First-principles data

With r2SCAN+U, we obtain for LiMgZnCoMn2O8 (space group P212121) (element: Li) a calculated band gap with all the Li removed of 1.87 eV.
Calculations on Li2CoO2 (space group P-3m1) (element: Li) with r2SCAN+U yield a calculated band gap with all the Li removed of 1.37 eV.